Computed values

Formula; Symmetry; System; Method; Isotropic ¹⁴N hyperfine coupling a [MHz]; Axial ¹⁴N hyperfine coupling b (A∥ = a + 2b) [MHz]; Quadrupole coupling eQVzz/h of ¹⁴N [MHz]; Net spin on the atom (in its Voronoi cell) [electrons]
beta-Si3N4; #176; N vacancy (VN), charge 0, spin 1/2, on the N site with 3 Si at a mean 1.73 Å, about Cs symmetry, nucleus: N with 3 Si at 1.72 to 1.75 Å, 4.59 Å from the atom with the most spin; PBEsol on HSE06 geometries; 18.8; 2.82; -2.07; 0.059